First-principles data

We ran PBEsol on the (010) surface of Ba2SbSnP (P21/m) (4.6 Å film) and found that its ionization energy is 3.6 eV.

We ran PBEsol on the Br(I) defect in γ-Ag₃SI (1 in 9) and found that its ΔE_sub is -0.1 eV.

When a (100)-oriented film of RhPt₅ intermetallic (about 10 Å thick, with Pd for the outermost Pt) is calculated with PBEsol, the computed bandgap is 0.0 eV.

When the (100) surface of GaIn₃As₂Sb₂ (C2/m) (20.1 Å film) is calculated with r2SCAN-L, the WF is 4.2 eV.

We ran SCAN on the neutral V(Ge) defect (site 4 of 5) in tin germanide (SnGe₅) (P6₃mc) (48-atom cell) and found that its largest on-site spin moment is 0.000 μ_B.

We ran PBEsol on the (100) surface of HfZrBi intermetallic (I4mm) (11.2 Å film) and found that its computed bandgap is 0.0 eV.

When the Sc(Y) defect (site 1 of 3) in Y₅Ag intermetallic (P4/mmm) (1 in 20) is calculated with r²SCAN, the a is 3.569 Å, the c-axis length is 14.12 Å, the ⟨d⟩ from the doped site to its 12 NNs is 3.552 Å and the per-atom volume change ΔV/V_0 is -1.121 %.

We ran PBEsol on Fe5WSi4 (P4/mmm) and found that its bulk modulus is 275 GPa.